DFT results

AFQMC on the volume (with the RPA's size correction) predicts that SnP₂Se₆ (R3, no. 146) has a V0 (AFQMC) of 25.99 Å3/atom and a volume correction ΔV/V from AFQMC of 1.0 %.